tetragonal lead zirconium titanium oxide (Pb2ZrTiO6) in P4mm, ε_biax = +1.6% in the (001) plane / GGA-PBEsol / lattice constant a: 4.058 Å / lattice constant c: 8.231 Å / density: 7.957 g/cm³ / mean distance to the nearest neighbour: 2.080 Å / shortest distance from O to its first shell of neighbours: 1.782 Å / longest distance from O to its first shell of neighbours: 2.068 Å
magnetite (Fe3O4), ε_biax = +0.8% in the (001) plane / GGA-PBE (remark: doubtful: the average over energy may be far from the value at the Fermi level itself, and can even change the other way) / spin polarisation near the Fermi level: -70.59 %